CoSc₇Cl₁₂ (R3̄, no. 148) by r²SCAN → proportion of the phonon thermal conductivity due to interband tunnelling at 300 K in r2SCAN 12 %, lattice thermal conductivity anisotropy ratio κ_max/κ_min at 300 K (BTE, r2SCAN) 1.25, smallest eigenvalue of the κ_L tensor at 300 K (r2SCAN-BTE) 1.54 W/(m·K), mean relative phonon linewidth at 300 K (r2SCAN) 2.1 %, lattice thermal conductivity along the most conductive direction at 300 K (BTE, r2SCAN) 1.93 W/(m·K), mean free path above which phonons carry half of the heat at 300 K (Boltzmann transport, r²SCAN) 24.2 nm
rutile TaO2 (P42/mnm) by r2SCAN, for the best-conducting or the mean polarisation → lowest plasmon energy for the electric field along the most conductive direction or averaged over directions 3.40 eV
Na₂HfF₆ (sodium hexafluorohafnate(IV)) (P3̄1m, no. 162), gap: HSE06, wavelength: 589, thickness: 500 by r2SCAN with independent particles and HSE06's gap, at 589 nm → refractive index at 589 nm (for photon energies below the direct gap) 1.43, double refraction at 589 nm (if that is longer than the direct-gap wavelength) 0.003
BiCuS₂ (Pnma, no. 62) by r2SCAN+D4 → total magnetic moment per atom 0.00 μB per atom
LiGe₂S (P3̄m1, no. 164) by DD-r2SCANH with spin-orbit coupling → DD-r²SCANH E_g(min. direct) − E_g(fundamental) 0.00 eV
MgAlSiN₃ (Cc, no. 9) by r²SCAN → calculated density 3.19 g/cm^3, signed distance to the hull of all other phases (positive above) 0 meV/atom, E_coh 5.51 eV/atom
CdHSI (Pmn21) by r²SCAN (remark: without LO-TO splitting) → ω_max(Γ) 2583 cm^-1
ZrCl (zirconium(I) chloride) (P3̄m1, no. 164) by rev-vdW-DF2 → total magnetic moment per atom 0.00 μB per atom